{"compound": "HfZrO4", "space_group": "P21", "system": "interstitial Pt, an ordered alloy", "method": "DD-RSH-CAM", "remark": "the guest may have taken a host atom's site", "nearest-neighbour Pt–Hf distance, charge state -2 [Å]": 2.44, "nearest-neighbour Pt–Zr distance, charge state -4 [Å]": 2.41}
{"compound": "non-crystalline Ga-Zn oxide of metal composition Ga:Zn = 1:5", "system": "O atom (of a hydroxyl; neighbours Zn at 2.01 Å (which has 4 O), Zn at 2.09 Å (4 O), Zn at 2.18 Å (4 O); H at 0.969 Å; 0.97 Å from the defect) at interstitial H (charge +1; as a hydroxyl; nearest metals Zn at 2.6 Å, Zn at 2.7 Å, Zn at 2.8 Å, Zn at 3.0 Å and Zn at 3.0 Å)", "method": "r²SCAN with half a core hole", "remark": "such values missed their lab check; a learned potential made the glass; includes a lasting rearrangement of the glass", "E_onset(with defect) − E_onset(without defect) for the same atom's O K-edge absorption [eV]": 2.40, "O K-edge XAS spectral centroid relative to that of the same atom in the absence of the defect [eV]": 1.20}
{"compound": "the reactant complex of the gas-phase protolysis Co(acac)2 + CH3CH(CH3)OH → Co(CH3CH(CH3)O)(acac) + Hacac", "system": "quartet; Hacac: acetylacetone (enol), acac: acetylacetonate", "method": "ωB97X-D3(BJ)", "Co-O bond length (bond that breaks during the reaction) [Å]": 1.97, "Mayer bond order of the reaction's scissile Co–O bond": 0.79, "H-O bond length (bond that breaks during the reaction) [Å]": 0.97, "Mayer bond order of the reaction's scissile H–O bond": 0.93, "separation of the cobalt and oxygen atoms between which the reaction forms a bond [Å]": 2.14, "Co-O Mayer bond order (bond formed by the reaction)": 0.30}
{"compound": "zincblende ZnS(110) surface with one H2S adsorbed per surface Zn atom and 1/3 of the molecules dissociated to SH + H", "system": "loss peak (mostly the S-H stretch of weakly hydrogen-bonded SH2 bonded to Zn) in the infrared difference spectrum (after less before, reacting groups only, field normal to the surface, 20 cm-1 line width) of the step S-H* + HfCl4 → S-HfCl3* + HCl, A_cell = 1.2 nm²", "method": "r²SCAN+rVV10", "remark": "not checked against measurements; the product may have lower forms", "decrease in IR intensity per cell (single-line equivalent, matched by peak height) [km/mol]": 21}
{"compound": "adsorbate-free Mo(110)", "system": "C atom (in C4H11NSi; bonded to 3 H and C) of reacted SiH3(NEt2) (split into C4H11NSi (on Mo) and 2 × H (on Mo)), surface concentration Γ = 0.89 nm⁻²", "method": "PBEsol ΔSCF on r²SCAN+rVV10 geometries", "remark": "its lab check passed, but had no case like this; other products may be lower; the hole is probably overscreened in this small cell; a charge-transfer final state, so the main line may lie higher", "BE(C 1s) relative to the Fermi edge with single-line experimental calibration [eV]": 285.57}
{"compound": "single adsorbed nickel atom on (110)-oriented copper strained 1.5% in biaxial tension", "method": "transition-state theory on PBEsol with r²SCAN+rVV10's prefactor", "remark": "not checked against measurements; the adatom is metastable, as it's lower once it enters or rearranges the surface; the prefactor is assumed, and may be tenfold off", "site-exchange rate per path with a top-layer atom, 25 °C [s⁻¹]": 770000, "site-exchange rate per path with a top-layer atom, 100 °C [s⁻¹]": 1.6e+07, "site-exchange rate per path with a top-layer atom, 250 °C [s⁻¹]": 5e+08, "site-exchange rate per path with a top-layer atom, 400 °C [s⁻¹]": 3.4e+09}
{"compound": "bixbyite La2O3", "system": "Pd atom occupying a La lattice site, 8a site, 6-fold coordinated by O, average neighbour distance 2.45 Å, with elemental reservoirs", "method": "r²SCAN with HSE06 band edges", "remark": "not checked against measurements", "defect formation enthalpy with the Fermi energy at midgap [eV]": 9.36, "most stable charge state with the Fermi level at midgap [e]": -1}
{"compound": "an extra Ir atom in amorphous SiOₓ with x = 1.75", "system": "charge +3, mean over cells' lowest sites", "method": "DFT (r2SCAN)", "remark": "this method missed its lab check; the glass is a bond-switching model", "shortest Ir–X distance (X = any atom) [Å]": 2.21}
{"compound": "atomic B on the Rh(110) surface", "system": "1.6 B atoms/nm², most stable site", "method": "RPBE on rescaled rev-vdW-DF2 geometries", "remark": "the same calculation in rev-vdW-DF2 missed its lab check on pure metals", "adsorption energy for BH3(g) + * → B* + 3/2 H2(g) (negative if exothermic) [eV]": -1.55}
{"compound": "O vacancy with 2 N in place of 2 O beside it near the interface of orthorhombic HfO2(100) on amorphous SiO2", "system": "d = 0.7 Å from interface 1, in the o-HfO2 region", "method": "HISS", "remark": "one site in one model; a metastable level in HSE06; the defect moves or rebonds away from this site; includes a wider rearrangement of the stack; the same calculation in HSE06 missed its lab check", "thermodynamic transition level (0/-1) with respect to the valence band maximum of orthorhombic HfO2 [eV]": 6.43, "thermodynamic transition level (-1/-2) with respect to the valence band maximum of orthorhombic HfO2 [eV]": 6.06}
{"compound": "first transition state in the aqueous cleavage of the Si-O bond of Si(OH)3-OGa(OH)2(H2O) (a cluster model of a silicate of Ga) by F⁻", "system": "3 further explicit waters, etchant at 1 mol/L, associative path; at this point: Si-F forms", "method": "B3LYP-D4/C-PCM", "magnitude of the imaginary wavenumber [cm^-1]": 197, "attack angle relative to the bond to the leaving group [deg]": 82}
{"compound": "gaseous CoCp(CO)(N2)", "system": "name: carbonyl(cyclopentadienyl)(dinitrogen)cobalt", "method": "G0W0@ωB97X-D3(BJ)//ωB97X-D3(BJ)", "remark": "not checked against measurements; a ground state's spin is unsure", "BE of occupied level 19 (levels counted from the highest, degeneracies grouped) [eV]": 27.3, "BE of occupied level 20 (levels counted from the highest, degeneracies grouped) [eV]": 34.2, "BE of occupied level 21 (levels counted from the highest, degeneracies grouped) [eV]": 34.4}